Computed values

hybrid DFT (HSE06) predicts that tetragonal Na2VI4 (I4_1/amd, tetragonal) has an average altermagnetic spin splitting (HSE06) of 0.030 eV. hybrid DFT (HSE06) gives tetragonal FeTiO3F (P4_1, tetragonal) an average altermagnetic spin splitting (HSE06) of 0.126 eV. a test of r²SCAN+U's magnetic order (no splitting calculated) gives orthorhombic Li5CoO4 (Aea2, orthorhombic) (remark: not an altermagnet) an average altermagnetic spin splitting (HSE06) of 0.000 eV. hybrid DFT (HSE06) gives orthorhombic Cs3Mn3InAsF9 (C222, orthorhombic) an average altermagnetic spin splitting (HSE06) of 0.139 eV. hybrid DFT (HSE06) predicts that tetragonal TiRuO4 (I4_1md, tetragonal) has an average altermagnetic spin splitting (HSE06) of 0.190 eV. a study of an altermagnet's splitting in HSE06 (with r²SCAN's k-mesh correction) predicts that NaMn3CrSe5 (Ama2) (remark: from a coarse k-mesh) has an average altermagnetic spin splitting (HSE06) of 0.088 eV. a study of an altermagnet's splitting in HSE06 (with r²SCAN's k-mesh correction) predicts that SrLaCrRuO6 (P21) (remark: from a coarse k-mesh) has an average altermagnetic spin splitting (HSE06) of 0.021 eV. a test of r²SCAN's magnetic order (no splitting calculated) predicts that tetragonal BiCoO3 (P4mm, tetragonal) (remark: not an altermagnet) has an average altermagnetic spin splitting (HSE06) of 0.000 eV. hybrid DFT (HSE06) predicts that tetragonal PbCu2PtO4 (I4mm, tetragonal) has an average altermagnetic spin splitting (HSE06) of 0.033 eV. a test of r²SCAN's magnetic order (no splitting calculated) predicts that tetragonal MnTiO4 (I4_1md, tetragonal) (remark: not an altermagnet) has an average altermagnetic spin splitting (HSE06) of 0.000 eV. hybrid DFT (HSE06) gives orthorhombic Co2V2O7 (Fdd2, orthorhombic) an average altermagnetic spin splitting (HSE06) of 0.056 eV. hybrid DFT (HSE06) predicts that rhombohedral NdFeO3 (R-3c, rhombohedral) has an average altermagnetic spin splitting (HSE06) of 0.022 eV.